Computed values

According to HSE06, ordered Ga0.6Al0.4As0.2P0.8 in No. 44 has an enthalpy of formation of -0.58 eV atom⁻¹.